[transition-state theory on r2SCAN on r2SCAN+rVV10 geometries] amorphous SiBCN network in which 8% of the atoms are hydrogen (simulation cell Si₂₈B₂₄N₅₄C₈H₁₀), one Xe atom (remark: not checked against measurements; the glass is a bond-switching model; uncertain by an order of magnitude or more; a real film may be far more permeable; in some cells what the saddle joins is unconfirmed, or a structure isn't fully relaxed, or the barrier is only a lower bound for its path, or one of the path's saddles is unconfirmed, so the barrier may be too low): log₁₀[P/(mol m⁻¹ s⁻¹ Pa⁻¹)] for the dilute gas at 25 °C, 5-cell median = -78.5, log₁₀[P/(mol m⁻¹ s⁻¹ Pa⁻¹)] for the dilute gas at 200 °C, 5-cell median = -54.9, log₁₀[P/(mol m⁻¹ s⁻¹ Pa⁻¹)] for the dilute gas at 400 °C, 5-cell median = -42.9
[transition-state theory on PBE0-D3(BJ) on r2SCAN+rVV10 geometries] amorphous CaMgSi2O6, one He atom (remark: not checked against measurements; a learned potential made the glass; uncertain by an order of magnitude or more; a real film may be far more permeable; in some cells what the saddle joins is unconfirmed, or the barrier is only a lower bound for its path): log₁₀[P/(mol m⁻¹ s⁻¹ Pa⁻¹)] for the dilute gas at 25 °C, 5-cell median = -28.3, log₁₀[P/(mol m⁻¹ s⁻¹ Pa⁻¹)] for the dilute gas at 200 °C, 5-cell median = -22.7, log₁₀[P/(mol m⁻¹ s⁻¹ Pa⁻¹)] for the dilute gas at 400 °C, 5-cell median = -19.9, log₁₀[P/(mol m⁻¹ s⁻¹ Pa⁻¹)] for the dilute gas at 900 °C, 5-cell median = -17.1
[transition-state theory on r2SCAN+rVV10] As₂Se₃ in the amorphous state, one NH3 molecule, at one cell's bottleneck, centred 1.48 Å from the nearest atom of the undisturbed glass, closest contact H to Se 2.31 Å (remark: not checked against measurements; a learned potential made the glass; may hold only below about 10^4 Pa; one of the path's saddles is unconfirmed, so the barrier may be too low; a lower path may be missing; uncertain by an order of magnitude or more; a real film may be far more permeable): log10 P at 25 °C for that cell (dilute-gas permeability P in mol/(m·s·Pa)) = -25.7
[transition-state theory on r2SCAN+rVV10] GeO₂ in the amorphous state, one H2O molecule, at one cell's bottleneck, centred 2.43 Å from the nearest atom of the undisturbed glass, closest contact H to O 1.84 Å (remark: not checked against measurements; a learned potential made the glass; may hold only below about 10^-1 Pa; the gas only turns or shifts at the saddle; a lower path may be missing; uncertain by an order of magnitude or more; a real film may be far more permeable): log10 P at 25 °C for that cell (dilute-gas permeability P in mol/(m·s·Pa)) = -15.6